| Formula | System | Theory | Remark | ¹⁷O NMR quadrupolar coupling parameter C_Q [MHz] |
|---|---|---|---|---|
| InGaZnO4 in the amorphous state | O atom (bonded to 2 In and 2 Ga; 2.87 Å from the defect) at an O vacancy holding one H (charge -1; as H on metal; the missing O was bonded to 2 Ga and 1 Zn; nearest metals Zn at 1.6 Å, Ga at 1.8 Å, Ga at 1.9 Å, Zn at 3.2 Å and In at 3.3 Å) | HSE06 on r2SCAN geometries | such values missed their lab check; a learned potential made the glass; it may ionize in a larger cell; metals trap two of the electrons, and in HSE06 such forms are almost never as stable as charge +1 | 3.29 |